Computed values

V_Ga + H near the SiO2/GaN interface (polar faces), 3.3 Å deep in GaN, interface 1, Ga-face (0001) GaN/SiO2 by TASK (remark: one site in one model; a metastable level in HSE06; the defect moves or rebonds away from this site; the same calculation in HSE06 missed its lab check) => trap energy ET − EV for the +3/+2 transition, with respect to the GaN valence band 0.26 eV
near-interface N vacancy complexed with 2 F atoms for Si3N4 on the polar faces of GaN, 1.4 Å deep in GaN, interface 1, Ga-face (0001) GaN/Si3N4 by HISS (remark: one site in one model; the defect moves or rebonds away from this site; the same calculation in HSE06 missed its lab check) => trap energy ET − EV for the +1/-1 transition, with respect to the GaN valence band 3.57 eV
Al vacancy near the interface of pseudomorphic Al0.25Ga0.75N on GaN(0001), d = 1.6 Å from interface 1 into Al0.25Ga0.75N, the Ga face (0001) of GaN against Al0.25Ga0.75N, 4-fold N coordination by DFT-HSE06 (remark: one site in one model; a metastable level; the defect moves or rebonds away from this site; a broken-symmetry spin state; this method missed its lab check) => trap energy ET − EV for the +2/+1 transition, with respect to the GaN valence band 0.98 eV, thermodynamic transition level (+2/+1), energy below the conduction band edge of GaN 2.23 eV, trap energy ET − EV for the +2/+1 transition, with respect to the Al0.25Ga0.75N valence band 1.18 eV, thermodynamic transition level (+2/+1), energy below the conduction band edge of Al0.25Ga0.75N 2.53 eV
interstitial O near the Al2SiO5/GaN(0001) interface, 1.3 Å into the GaN from interface 2, the N face, (000-1), of GaN against Al2SiO5, bonded to 4 Ga at charge +2, bonded to 3 Ga at charge -2 by HISS (remark: one site in one model; a metastable level in HSE06; the same calculation in HSE06 missed its lab check) => trap energy ET − EV for the +1/0 transition, with respect to the GaN valence band 1.50 eV
interstitial H near the HfO2/GaN(0001) interface, defect 2.5 Å deep in GaN from interface 1, gallium face (0001) in contact with HfO2, attached to 1 N when its charge is +1 and 3 Ga when it is -1 by DFT-r2SCAN (remark: one site in one model; the same calculation in HSE06 missed its lab check) => trap energy ET − EV for the +1/-1 transition, with respect to the GaN valence band 2.24 eV
N on O's site near the interface of Al2O3 on GaN(0001), 1.1 Å into the amorphous Al2O3 from interface 1, the Ga face, (0001), of GaN against Al2O3, at a site bonded to 2 Al + 1 Ga by HISS (remark: one site in one model; the same calculation in HSE06 missed its lab check) => trap energy ET − EV for the 0/-1 transition, with respect to the GaN valence band 2.15 eV
Ga vacancy near the pseudomorphic Al0.5Ga0.5N/GaN(0001) interface, in Al0.5Ga0.5N, 6.0 Å from interface 2 (GaN (000-1), N face, against Al0.5Ga0.5N), 4 N neighbours by TASK (remark: one site in one model; one charge is only metastable; the defect moves or rebonds away from this site; not converged with the cell's size; the same calculation in HSE06 missed its lab check) => trap energy ET − EV for the +4/+3 transition, with respect to the GaN valence band -0.76 eV